Calculated properties

We ran r2SCAN meta-GGA on the point defect Er_Hf in ZrHfO4 (space group Cmmm, No. 65) and found that its distance from the Er atom to its nearest neighbour, O (charge 0) is 2.16 Å and its displacement of the Er atom from the lattice site (charge 0) is 0.11 Å.